hybrid DFT (HSE06) run on zinc-blende ZnS [F4̄3m], potassium replacing zinc finished: d_NN(K–S) at q = +1 = 2.88 angstrom, off-centre displacement of the K atom at charge +1 = 1.09 angstrom, d_NN(K–S) at q = -1 = 2.70 angstrom, off-centre displacement of the K atom at charge -1 = 0.30 angstrom